Rh(001) on ThO2(111) (fluorite structure); r²SCAN+rVV10 with HSE06 band edges; barrier height ΦBn: 2.91 eV
substitutional As on Ge or Si sites at the Si0.75Ge0.25/Si(110) interface, at a coverage of 1.19 × 10¹⁴ atoms cm⁻²; r²SCAN (remark: the alloy is an ordered stand-in); E(Ge site, 2nd Si0.75Ge0.25 atomic layer) − E(main interface site): 0.00 eV; substitutional impurity energy on the silicon site in the bulk region of Si0.75Ge0.25, referenced to the principal interface site: 0.05 eV; substitutional impurity energy on the germanium site in the bulk region of Si0.75Ge0.25, referenced to the principal interface site: -0.02 eV
R-3m CaCN2(11-20) on I41/amd GdVO4(100); r²SCAN+rVV10 with HSE06 band edges (remark: 4f levels left out); VBO (film − the substrate): 2.54 eV; CBO (film − the substrate): 2.93 eV
junction between Al0.1875Ga0.8125As0.6875P0.3125 and AlAs, pseudomorphic on GaAs(001); HSE06 with spin–orbit coupling; CBO (second layer − the first layer): -0.192 eV; VBO (first layer − the second layer): 0.387 eV; computed energy gap of the first layer: 1.776 eV; computed energy gap of the second layer: 1.971 eV
MgF2(110) [P42/mnm]/Nb2O5(100) [C2/c] interface; r²SCAN+rVV10 with HSE06 band edges; VBO (film − the substrate): -2.08 eV; CBO (film − the substrate): 3.45 eV
junction between Si and Si0.65625Ge0.28125Sn0.0625, pseudomorphic on Si0.75Ge0.25(110); HSE06 with spin–orbit coupling; CBO (second layer − the first layer): 0.092 eV; VBO (first layer − the second layer): -0.402 eV; computed energy gap of the first layer: 1.052 eV; computed energy gap of the second layer: 0.742 eV
AgZn/3C-SiC(110) Schottky junction; r²SCAN; interfacial energy γ: 2.05 J m⁻²
GaAs0.875P0.125/In0.75Ga0.25P on GaAs(001); HSE06 with spin–orbit coupling; CBO (second layer − the first layer): -0.120 eV; VBO (first layer − the second layer): 0.334 eV; computed energy gap of the first layer: 1.401 eV; computed energy gap of the second layer: 1.615 eV
a-HfSiO4–crystalline NbTiN2 interface, interfacial oxygen 7 nm⁻²; r²SCAN (remark: a learned potential made the glass); work function of the metal surface exposed by separating the interface: 5.759 eV
Ti3C2Cl2/1L GeSe; r²SCAN+rVV10 with HSE06 band edges (remark: this method failed a lab check: a barrier's change between two contacts, against spectra); barrier height ΦBn: 1.321 eV; barrier height ΦBp: 0.549 eV
junction between Zn0.875Cd0.125Se0.3125Te0.6875 and ZnxCd1−xSe (x = 0.4375), pseudomorphic on InP(110); HSE06 with spin–orbit coupling; CBO (second layer − the first layer): -0.768 eV; VBO (first layer − the second layer): 0.799 eV; computed energy gap of the first layer: 1.653 eV; computed energy gap of the second layer: 1.684 eV
TiAl3 on SiGe(001); r²SCAN with HSE06 band edges (remark: this method failed its lab check); barrier height ΦBn: 0.52 eV; barrier height ΦBp: 0.51 eV
SiC (space group #216); dielectric-dependent hybrid r²SCAN; computed band-gap energy: 2.61 eV; vs measured: band gap 2.3 eV (β (cubic, 3C))
MoSe2(0001) [P63/mmc]/GeSe(100) [Pnma] interface; r²SCAN+rVV10 with HSE06 band edges; VBO (film − the substrate): -0.48 eV; CBO (film − the substrate): -0.42 eV
La3Se4/Si(001) Schottky junction; r²SCAN with HSE06 band edges (remark: this method failed its lab check); barrier height ΦBn: 0.15 eV; barrier height ΦBp: 0.97 eV
Fm-3m CaF2(110) on Fd-3m La2Zr2O7(110); r²SCAN+rVV10; W_sep: 1.10 J m⁻²; minimum atom–atom distance between film and substrate: 2.25 angstrom; interface dipole (ID): -0.26 eV